Computed values

1. Al2 N1 P1 [Cm, No. 8], (010) slab, d$_{slab}$ = 8.7 Å: r²SCAN+D4 surface energy 1.14 J m-2
2. Au1 Ru1 Ta1 [I4mm, No. 107], (110) slab, d$_{slab}$ = 11.7 Å: r²SCAN+rVV10+SOC surface energy 2.43 J m-2
3. Ir2ZnGa [P4/mmm], (110) surface, 12.7 Å film: r²SCAN+SOC surface energy 1.97 J m-2
4. Br2 Cr1 [P4$_{2}$/mnm, No. 136], (001) slab, d$_{slab}$ = 7.5 Å: vdW-DF2 (remark: doubtful: it includes the strain energy of another functional's geometry) surface energy 0.48 J m-2
5. ordered Mg$_{0.5}$Zn$_{0.5}$S$_{0.5}$Se$_{0.5}$ [R3m, No. 160], (11$\bar{2}$0) slab, d$_{slab}$ = 6.0 Å: PET-OMAD-S+D3(BJ) (machine-learned potential) surface energy 0.77 J m-2
6. Cl1 H1 Y1 Zr1 [R3m, No. 160], (11$\bar{2}$0) slab, d$_{slab}$ = 3.5 Å: PBEsol surface energy 1.06 J m-2
7. Mo1 W5 [C2/m, No. 12], (110) slab, d$_{slab}$ = 9.0 Å: PBEsol surface energy 4.03 J m-2
8. Au4 La1 [I4/mmm, No. 139], (001) slab, d$_{slab}$ = 9.7 Å: r²SCAN+SOC surface energy 0.86 J m-2
9. Al2 As1 In1 Sb2 [Imm2, No. 44], (010) slab, d$_{slab}$ = 12.9 Å: WC surface energy 0.64 J m-2
10. Ag3 Au1 S2 [Ibam, No. 72], (010) slab, d$_{slab}$ = 6.3 Å: PBEsol surface energy 0.28 J m-2
11. NbRh2Al [P4/mmm], (110) surface, 8.1 Å film: r²SCAN+rVV10 (remark: doubtful: it includes the strain energy of another functional's geometry) surface energy 2.78 J m-2
12. CuSbS2 [C2/c], (001) surface, 8.0 Å film: LDA (remark: doubtful: it includes the strain energy of another functional's geometry) surface energy 0.16 J m-2
13. ordered InP$_{0.8}$Sb$_{0.2}$ [Imm2, No. 44], (100) slab, d$_{slab}$ = 8.5 Å: MACE-MPA-0 (machine-learned potential) surface energy 0.48 J m-2
14. Au1 Pd1 V1 [I4mm, No. 107], (110) slab, d$_{slab}$ = 9.7 Å: HSEsol (remark: doubtful: it includes the strain energy of another functional's geometry) surface energy 1.84 J m-2
15. O4 Sr1 W1 [P2/c, No. 13], (010) slab, d$_{slab}$ = 5.8 Å: PET-OMat-S (machine-learned potential) surface energy 0.50 J m-2
16. La3 N6 W2 [I4/mmm, No. 139], (101) slab, d$_{slab}$ = 11.7 Å: PET-OMAD-S (machine-learned potential) surface energy 0.96 J m-2
17. CaRhPtGa2 [P4/nmm], (100) surface, 6.4 Å film: MACE-MPA-0 (machine-learned potential) surface energy 1.09 J m-2
18. Br1 H1 In1 [C2/m, No. 12], (110) slab, d$_{slab}$ = 12.7 Å: LDA (remark: doubtful: it includes the strain energy of another functional's geometry) surface energy 0.17 J m-2
19. Ru4 Ti5 Zn1 [P4/mmm, No. 123], (101) slab, d$_{slab}$ = 9.0 Å: HISS (remark: doubtful: it includes the strain energy of another functional's geometry) surface energy 3.05 J m-2
20. Al8 Mo2 Nb1 [C2/m, No. 12], (100) slab, d$_{slab}$ = 4.5 Å: PBEsol surface energy 2.17 J m-2
21. ordered Ga$_{0.5}$Al$_{0.5}$N [Pca2$_{1}$, No. 29], (100) slab, d$_{slab}$ = 8.2 Å: r2SCAN surface energy 2.13 J m-2
22. Co2AuCu3Sn6 [P312], (11-20) surface, 10.6 Å film: rMS-RPBEl (remark: doubtful: it includes the strain energy of another functional's geometry) surface energy 1.00 J m-2
23. Ge1 Ru1 Si1 [P4/nmm, No. 129], (001) slab, d$_{slab}$ = 21.5 Å: HSE06 (remark: doubtful: it includes the strain energy of another functional's geometry) surface energy 1.20 J m-2
24. Al1 Cu1 Ga1 [P4/nmm, No. 129], (100) slab, d$_{slab}$ = 16.3 Å: BEEF-vdW (remark: doubtful: it includes the strain energy of another functional's geometry) surface energy 1.05 J m-2
25. Mg1 Rh1 Y1 [Pnma, No. 62], (001) slab, d$_{slab}$ = 12.7 Å: TM (remark: doubtful: it includes the strain energy of another functional's geometry) surface energy 1.49 J m-2
26. rhombohedral CaC$_{6}$, (10$\bar{1}$0) slab, d$_{slab}$ = 3.7 Å: HSE06 (remark: doubtful: it includes the strain energy of another functional's geometry) surface energy 2.18 J m-2
27. Au3 Ge2 [P$\bar{1}$, No. 2], (010) slab, d$_{slab}$ = 21.0 Å: PBEsol surface energy 0.67 J m-2
28. hexagonal ZrO [P$\bar{6}$2m, No. 189], (10$\bar{1}$1) slab, d$_{slab}$ = 7.8 Å: PBEsol surface energy 1.73 J m-2
29. SrAu2Al2 [I4/mmm], (100) surface, 8.6 Å film: MACE-MPA-0 (machine-learned potential) surface energy 0.87 J m-2
30. Al1 Pd1 Zr2 [P4/mmm, No. 123], (110) slab, d$_{slab}$ = 4.2 Å: PBEsol surface energy 1.75 J m-2
31. Cu1 Hf1 Ni2 [I4/mmm, No. 139], (100) slab, d$_{slab}$ = 3.8 Å: HISS+SOC (remark: doubtful: it includes the strain energy of another functional's geometry) surface energy 2.23 J m-2
32. F6 Lu1 Rb3 [C2/m, No. 12], (010) slab, d$_{slab}$ = 13.1 Å: PET-MAD-S 1.6 (machine-learned potential) surface energy 0.31 J m-2